C₃H₁₂AlN [R3m, #160], pressure: 3 GPa
functional: HISS
theoretical smallest valence-to-conduction band gap at the same k-point: 7.428 eV

Ba2SrHf3O9 [P4/mmm], at 6 GPa
functional: HSE06@PBE
theoretical smallest valence-to-conduction band gap at the same k-point: 5.672 eV

LiSbS₂ [Pnma, #62]
functional: DFT-LDA
theoretical smallest valence-to-conduction band gap at the same k-point: 1.527 eV

InSe, atomically thin sheet, uniaxial ε = -0.8% along the shortest lattice translation
functional: PBE0@PBE
theoretical smallest valence-to-conduction band gap at the same k-point: 2.996 eV

BaAl₄O₇ [C2/c, #15]
functional: DD-r2SCANH
theoretical smallest valence-to-conduction band gap at the same k-point: 7.356 eV

KLiMg₃O₄ [Cm, #8]
functional: GW (G0W0@r2SCAN)
theoretical smallest valence-to-conduction band gap at the same k-point: 5.967 eV

SrHOF [P6₃mc, #186], +3% shear deformation between [11̄00] and [112̄0]
functional: HSE
theoretical smallest valence-to-conduction band gap at the same k-point: 6.605 eV
E(ε) − E(0): 0.820 meV/atom
τ: 0.641 GPa

Ne [Im3̄m, #229]
functional: GLLB-SC
theoretical smallest valence-to-conduction band gap at the same k-point: 21.64 eV
measured: Ne (fcc, Fm-3m): band gap = 21.7 eV

Na₂TlBr₃ [Immm, #71]
functional: RS-DDH
theoretical smallest valence-to-conduction band gap at the same k-point: 4.832 eV

La₃NbO₇ [Cmcm, #63]
functional: DD-PBE0
theoretical smallest valence-to-conduction band gap at the same k-point: 4.889 eV

RbK₂Cu₃As₂ [R3̄m, #166]
functional: DFT-LDA
theoretical smallest valence-to-conduction band gap at the same k-point: 1.270 eV

CsTlMg₂Sb₂ [P3̄m1, #164]
functional: GGA-PBEsol
remark: doubtful: the gap is so narrow that the bands may be crossed or inverted
theoretical smallest valence-to-conduction band gap at the same k-point: 0.502 eV